DFT results

With harmonic transition-state theory on optB88-vdW//rev-vdW-DF2, we obtain for the reaction Ru(EtCp)(dmpd)* → Ru(CH3C(CH)CHC(CH2)CH3)(EtCp)* + H* on Ru(0001) precovered with 1.3 (EtCp) per nm² (1.59 nm² cell, dmpd: 2,4-dimethylpentadienyl) (remark: the same calculation in rev-vdW-DF2 missed its lab check on clean surfaces' barriers; the barrier may be too high, as the path starts above the reactants' lowest state; any barrier to entering the layer is left out; may be too fast, as any rise to the separated fragments isn't counted) a log10(reaction probability per collision from the gas) at 300 °C, site blocking by the layer ignored of -0.3. Calculations on the reaction SiH2Cl2* → SiH2Cl* + Cl* on Si-terminated C54-TiSi2(111) precovered with 8.8 Br per nm² (1.36 nm² cell) with harmonic transition-state theory on optB88-vdW//rev-vdW-DF2 (remark: the same calculation in rev-vdW-DF2 missed its lab check on clean surfaces' barriers; the layer has a lower arrangement that the search missed; the surface itself rearranges; counts from the reactant's rearranged layer; the top may be too high, as its layer is in a higher form than the reactant's; the search may have missed a lower arrangement of the layer; may include a further rebuilding of the surface; the layer is metastable; only an estimate, as no saddle converged) yield a log10(reaction probability per collision from the gas) at 300 °C, site blocking by the layer ignored of -26.9. Calculations on the splitting of the adsorbed aluminum acetylacetonate complex Al(acac)I2 into surface-bound Al(acac)I and I species on RhAl(110) terminated by a mixed Al–Rh plane (acac: acetylacetonate) with harmonic transition-state theory on optB88-vdW//rev-vdW-DF2 (remark: the same calculation in rev-vdW-DF2 missed its lab check on barriers; the barrier may be too low, as DFT didn't follow the whole path) yield a log10 γ at 300 °C, γ = reaction probability per gas-surface collision of 0.0. Calculations on O₂* dissociation to 2 O* on Rh(111) pre-covered with 11.9 O atoms/nm² (surface cell area 1.01 nm²) with harmonic transition-state theory on RPBE//rev-vdW-DF2 (remark: any barrier to entering the layer is left out) yield a log10(reaction probability per collision from the gas) at 300 °C, site blocking by the layer ignored of -13.0.